Simulation summary

α-cristobalite SiO2(101) with 4.9 single silanols per nm², C atom (in C4FeO4; bonded to O and Fe; one of 4 alike) of the adsorbed product of the step Fe(CO)5 → Fe(CO)4* + CO, coverage 0.61 per nm²
functional: r²SCAN ΔSCF on r²SCAN+rVV10 geometries
remark: its lab check passed, but had no case like this; the product may have lower forms; less sure, as electrons probably drifted into a level that the hole pulls down
core-level C 1s binding energy (from the vacuum level of the adsorbate-free surface, calibrated to one measured line): 292.44 eV

amorphous HfO2 with 6.7 OH groups/nm², C atom (in a molecule with no bond to the surface; bonded to H, 2 C and Ru; one of 8 alike) of intact adsorbed Ru(EtCp)2, θ = 0.84 nm⁻²
functional: HSE06 ΔSCF on r²SCAN+rVV10 geometries
remark: its lab check passed, but had no case like this; one small patch, and a learned potential made the glass
core-level C 1s binding energy (from the vacuum level of the adsorbate-free surface, calibrated to one measured line): 289.25 eV